Formula	Symmetry	Case	Theory	Remark	Isotropic ²⁹Si hyperfine coupling a [MHz]	Axial ²⁹Si hyperfine coupling b (A∥ = a + 2b) [MHz]
Si	-	nearest-neighbor Zn_{Si}–Zn_{Si} pair, charge -1, spin 1/2, about C2h symmetry, nucleus: Si with 4 Si at 2.36 Å, 3.84 Å from the atom with the most spin, mean of 4 alike	PBEsol on HSE06 geometries	probably depends on the cell's size; the isotropic part lacks core polarization	-3.56	-1.58
4H-SiC	-	nearest-neighbor O_{C}–B_{Si} pair, 4H polytype, charge 0, spin 1/2, on the hexagonal site of C and the quasi-cubic site of Si, about Cs symmetry, nucleus: Si with 4 C at 1.88 to 1.90 Å, 3.06 Å from the atom with the most spin, mean of 2 alike	HSE	the isotropic part lacks core polarization	-38.3	-2.14
β-Si3N4	P63/m	As_{N} center, charge -1, spin 1/2, on the N site with 3 Si at a mean 1.74 Å, about C1 symmetry, nucleus: Si with 3 N at 1.75 to 1.77 Å, 1 As at 2.25 Å and 1 Si at 2.44 Å, with the most spin	r2SCAN on HSE06 geometries	this charge is never the stable one; the isotropic part lacks core polarization	-309	-35.1
alpha-quartz SiO2	P3221	C on O's site next to Mg on Si's site, charge -1, spin 1/2, about C1 symmetry, nucleus: Si with 4 O at 1.60 to 1.63 Å, 2.9 Å from the atom with the most spin	r2SCAN on HSE06 geometries	the isotropic part lacks core polarization	-14.7	-2.46